DFT results

| Compound | Symmetry | Functional | Result |
|---|---|---|---|
| Ti2VCo3 | P4/mmm | r2SCAN | Ti local moment -0.28 μ_B; V local moment 0.74 μ_B |
| orthorhombic AgBiBr2S | Cmcm | r²SCAN+rVV10 shifted to the HSE06 gap | refractive index in the long-wavelength limit 2.73; electronic contribution to the dielectric constant 7.44; optical constant n at 589 nm 3.06; long-wavelength birefringence 0.117; birefringence at 589 nm 0.163; direct optical absorption onset E_onset at 1 μm⁻¹ 1.99 eV |
| hexagonal CaMgPt | P-62m | r2SCAN | σ_abs/V for a small spherical nanoparticle in water at λ = 400–700 nm 28 μm²/μm³; σ_abs/V for a small spherical nanoparticle in water at λ = 700–1350 nm 5.4 μm²/μm³ |
| ZrTaNi6 | P-6m2 | r2SCAN | formation energy from the elements -0.38 eV/atom |